First-principles data

PBEsol ΔSCF on r²SCAN+rVV10 geometries gives an Al atom (bonded to 3 C, and to O of the surface) of intact adsorbed AlEt3 on hydroxylated α-Al2O3(0001), with 15.3 bridging OH per nm² (coverage 0.73 per nm²) (remark: its lab check passed, but had no case like this) an Al 2p3/2 binding energy shift relative to the substrate peak of -0.72 eV.